First-principles data

Crystal & Symmetry & Case & Method & Remark & Result \\
\hline
Pb3Sn3SeTe5 & P2/m & neutral Sn vacancy (next to 1 Se and 5 Te), 24-atom cell, from the pure elements & PET-OMAD-S (machine-learned potential) & - & defect formation energy 0.9 eV \\
orthorhombic Cu2FeGeSe4 & Fmm2 & Zn-on-Cu substitution, on 1 of 8 sublattice sites & r2SCAN meta-GGA & - & mean density of states in a window of roughly ±0.4 eV centred on E_F 0.269 states/eV per atom; net μ_spin per cell 0.000 μ_B; maximum spin magnetic moment on a single atom 3.334 μ_B \\
hexagonal CoNi3(11-20) slab & P-6m2 & 6.1 Å thick & EAM (force field) & - & surface energy per unit area 2.1 J/m² \\
monoclinic HfZr2TiN4(010) slab & C2/m & 4.7 Å thick & r2SCAN+D3(BJ) & - & E_vac − E_F 3.2 eV \\
Y4Ge2N & I4/mmm & (001) surface, 7.5 Å film & DFT (PBEsol) & - & E_vac − E_F 2.9 eV \\
LiMnIrO6 & P312 & (11-20) surface, 7.5 Å film & r2SCAN meta-GGA & doubtful & total magnetic moment per atom 0.2 μ_B/atom \\
monoclinic ZrV2Te6 & C2/m & nanosheet, 1 layer thick & HSE06+D3(BJ) & - & E_vac − E_F 5.5 eV \\
tetragonal ScPd9Ag2 & P4/mmm & neutral Ag-site vacancy, cell size N_atoms = 24 & optB86b-vdW & - & mean density of states in a window of roughly ±0.4 eV centred on E_F 0.905 states/eV per atom \\
full-Heusler VCo2Ga & - & Ir-on-Co substitution, 6.25% Ir substitution & r2SCAN meta-GGA & - & lattice parameter a 5.747 Å; average nearest-neighbor distance at the 8-coordinate dopant site 2.549 Å; ΔV_atom/V_atom 1.534 % \\
L12 MgPt3(111) slab & - & 11.3 Å thick & r2SCAN meta-GGA & - & calculated band gap 0.0 eV \\
tetragonal HfZrCu2Sn4 & P4mm & Y-on-Zr substitution, on 1 of 4 sublattice sites & rVV10 & - & mean density of states in a window of roughly ±0.4 eV centred on E_F 0.426 states/eV per atom \\
tetragonal Ir8Cu(110) slab & I4/mmm & 11.4 Å thick & LDA (VWN) & - & mean density of states in a window of roughly ±0.2 eV centred on E_F 1.317 states/eV per atom \\
tetragonal Ca3Ni4Cu4 & I-42m & Ag-on-Cu substitution, on 1 of 12 sublattice sites & BLYP & doubtful: it includes the strain energy of another functional's geometry & energy of substitution 0.1 eV \\
tetragonal CaCo2N2 & I4/mcm & - & HSEsol & - & mean atomic volume 13 Å³ per atom \\
orthorhombic Rb3TaSe3Te & Cmc21 & - & r2SCAN meta-GGA & - & hole effective mass (harmonic mean over directions) 1.272 mₑ \\
InGa2Al2B3P8 & P2 & - & r2SCAN meta-GGA & - & hole effective mass (harmonic mean over directions) 0.275 mₑ; ΔE_mix vs. P222 Ga3Al2B3P8 and P222 In3Al2B3P8 5.101 meV atom⁻¹ \\
Mo4Pd3Pt5 & C2 & - & r2SCAN meta-GGA & - & mean atomic volume 15 Å³ per atom \\
monoclinic WSnS4 & Cm & nanosheet, 3 layers thick & HSE06 hybrid DFT & - & mean density of states in a window of roughly ±0.2 eV centred on E_F 0.186 states/eV per atom \\
D022 VAl3(100) slab & - & 3.7 Å thick & r2SCAN meta-GGA & - & E_vac − E_F 4.5 eV \\
hexagonal Co3N & P6322 & Al-on-Co substitution, on 1 of 18 sublattice sites & r2SCAN meta-GGA & - & energy of substitution -1.1 eV \\
monoclinic Sc2CrF8(110) slab & C2/m & 15.3 Å thick & r2SCAN+rVV10 & - & total magnetic moment per atom 0.4 μ_B/atom \\
tetragonal MgNiSi & P4/nmm & - & MVS & - & mean density of states in a window of roughly ±0.2 eV centred on E_F 0.500 states/eV per atom \\
tetragonal CuPN2 & I-42d & Fe-on-P substitution, on 1 of 8 sublattice sites & DFT (PBEsol) & doubtful: the moment doesn't fit the electron count, so bands are partly filled on this k-mesh & net μ_spin per cell 0.875 μ_B; maximum spin magnetic moment on a single atom 0.447 μ_B \\
monoclinic Zr6MoAg & C2/m & - & PET-OMat-S (machine-learned potential) & - & enthalpy of formation 0.0 eV atom⁻¹ \\
orthorhombic Sc6Cu5Zn & Cmmm & - & HSE06 hybrid DFT & - & mean density of states in a window of roughly ±0.4 eV centred on E_F 0.545 states/eV per atom \\
monoclinic Al3PSb2 & Pm & neutral Sb-site vacancy (site 1 of 4), 48-atom host supercell, chemical potentials taken from the elemental phases & HSE06 hybrid DFT & doubtful: it includes the strain energy of another functional's geometry & defect formation energy 3.4 eV \\
B-Nb2O5 & C2/c & Y-on-Nb substitution, 25% Y substitution & r2SCAN meta-GGA & - & lattice parameter a 13.23 Å; lattice constant b 5.035 Å; lattice parameter c 5.780 Å; average nearest-neighbor distance at the 6-coordinate dopant site 2.250 Å; ΔV_atom/V_atom 9.835 % \\
tetragonal NbCo2Al3 & P4/mmm & - & SevenNet-l3i5 (machine-learned potential) & - & lowest Γ-point phonon frequency excluding acoustic modes (imaginary reported as negative) 117.1 cm^-1 \\
rhombohedral Nb3C2(0001) slab & R-3c & 10.0 Å thick & PBEsol+DMFT & - & calculated band gap 0.0 eV \\
MgMnAu2 & - & slab model of the (110) surface, ~9 Å thick, outermost Mg replaced by Cd & HSE03 & - & calculated band gap 0.0 eV \\
orthorhombic Ag2HgSnSe2Te2 & Fmm2 & Bi-on-Sn substitution, on 1 of 4 sublattice sites & DFT (PBEsol) & - & mean density of states in a window of roughly ±0.4 eV centred on E_F 0.303 states/eV per atom \\
tetragonal Y5Au4Al & P4/mmm & - & DFT-LDA & - & mean density of states in a window of roughly ±0.2 eV centred on E_F 0.590 states/eV per atom \\